DFT results

Q: What does r²SCAN+rVV10 on rev-vdW-DF2 geometries give for an ordered monolayer of the carboxylic acid C13H26O2 (R-COOH → RCOO* + H*, R = dodecyl, H* on a surface anion) on clean wz-ZnO(101̄0) surface (2.98 molecules per square nanometre, with 1 in the computational cell) (remark: not checked against measurements)?
A: The energy change per molecule on reaction of the gas with the uncoated surface (negative if energy is released) is -3.41 eV.

Task: estimate the r²SCAN+rVV10 on rev-vdW-DF2 geometries result for an ordered monolayer of the alkyne C14H26 (Ge-H* + R-C≡CH → Ge-CH=CHR*, R = dodecyl) on hydrogen-terminated germanium (111) surface with a single hydrogen atom on every outermost germanium atom (4.81 molecules per square nanometre, with 2 in the computational cell) (remark: not checked against measurements).
Answer: energy change per molecule on reaction of the gas with the uncoated surface (negative if energy is released) -3.06 eV

Task: estimate the rev-vdW-DF2 result for an ordered monolayer of the thiol C11H22S (R-SH → RS* + H*, R = undec-10-enyl, H* on a surface anion) on clean rutile SnO₂ (110) surface (4.66 molecules per square nanometre, with 2 in the computational cell) (remark: not checked against measurements; sensitive to the slab's thickness).
Answer: energy change per molecule on reaction of the gas with the uncoated surface (negative if energy is released) -2.04 eV and areal reaction energy ΔE/A (uncoated surface and gas as reference, ΔE < 0 favorable) -9.5 eV/nm²

Q: What does optB88-vdW on rev-vdW-DF2 geometries give for an ordered monolayer of the alcohol C18H38O (R-OH → RO* + ½ H2, R = octadecyl) on bare (100)-oriented TiN surface (3.2 molecules per square nanometre, with 2 in the computational cell) (remark: not checked against measurements)?
A: The energy change per molecule on reaction of the gas with the uncoated surface (negative if energy is released) is -3.42 eV.

Q: What does optB88-vdW on rev-vdW-DF2 geometries give for an ordered monolayer of the thiol C7H8S (R-SH → RS* + ½ H2, R = benzyl) on Ta(110) (clean surface) (5.21 molecules per square nanometre, with 2 in the computational cell) (remark: not checked against measurements)?
A: The energy change per molecule on reaction of the gas with the uncoated surface (negative if energy is released) is -2.92 eV.

Q: What does r²SCAN+rVV10 on rev-vdW-DF2 geometries give for an ordered monolayer of the carboxylic acid C7H5F9O2 (R-COOH → RCOO* + ½ H2, R = 1H,1H,2H,2H-perfluorohexyl) on Ni(111) (clean surface) (3.21 molecules per square nanometre, with 1 in the computational cell) (remark: not checked against measurements)?
A: The energy change per molecule on reaction of the gas with the uncoated surface (negative if energy is released) is -1.61 eV and the bare-substrate work function is 5.01 eV.

Q: What does BEEF-vdW on rev-vdW-DF2 geometries give for an ordered monolayer of the silanetriol C4H12O3Si (O-H* + R-Si(OH)3 → O-Si(OH)2R* + H2O, R = butyl) on hydroxylated m-HfO₂(1̄11) surface, 2.3 terminal OH groups and 2.3 bridging OH groups per nm² (4.58 molecules per square nanometre, with 2 in the computational cell) (remark: not checked against measurements; the silanes aren't cross-linked)?
A: The energy change per molecule on reaction of the gas with the uncoated surface (negative if energy is released) is -0.84 eV.

Q: What does optB88-vdW on rev-vdW-DF2 geometries give for an ordered monolayer of the amine C12H27N (R-NH2 → RNH2*, R = dodecyl) on Nb(110) (clean surface) (5.21 molecules per square nanometre, with 2 in the computational cell) (remark: not checked against measurements)?
A: The energy change per molecule on reaction of the gas with the uncoated surface (negative if energy is released) is -2.23 eV.

Task: estimate the optB88-vdW on rev-vdW-DF2 geometries result for an ordered monolayer of the carboxylic acid C11H5F17O2 (R-COOH → RCOO* + ½ H2, R = 1H,1H,2H,2H-perfluorodecyl) on bare θ-TaN(0001), ending in Ta (2.69 molecules per nm², 1 per cell) (remark: not checked against measurements; the uncoated surface has a lower, rebuilt form; a carboxylate has bent over, and binds through its carbon too).
Answer: energy change per molecule on reaction of the gas with the uncoated surface (negative if energy is released) -4.54 eV

Task: estimate the optB88-vdW on rev-vdW-DF2 geometries result for an ordered monolayer of the carboxylic acid C7HF5O2 (R-COOH → RCOO* + ½ H2, R = pentafluorophenyl) on bare Ag(111) (3.97 molecules per nm², 2 per cell) (remark: not checked against measurements).
Answer: energy change per molecule on reaction of the gas with the uncoated surface (negative if energy is released) -1.06 eV

Task: estimate the optB88-vdW on rev-vdW-DF2 geometries result for an ordered monolayer of the phosphonic acid C11H25O4P (R-PO(OH)2 → RPO3H* + ½ H2, R = 11-hydroxyundecyl) on Ir(111) (clean surface) (4.49 molecules per square nanometre, with 2 in the computational cell) (remark: not checked against measurements; a thicker slab probably binds a little more strongly).
Answer: energy change per molecule on reaction of the gas with the uncoated surface (negative if energy is released) -2.64 eV

Task: estimate the BEEF-vdW on rev-vdW-DF2 geometries result for an ordered monolayer of the alkyne C12H5F17 (R-C≡CH → RCC* + ½ H2, R = 1H,1H,2H,2H-perfluorodecyl) on Al(111) (clean surface) (2.9 molecules per square nanometre, with 1 in the computational cell) (remark: not checked against measurements; a thicker slab binds a little more weakly).
Answer: energy change per molecule on reaction of the gas with the uncoated surface (negative if energy is released) -1.15 eV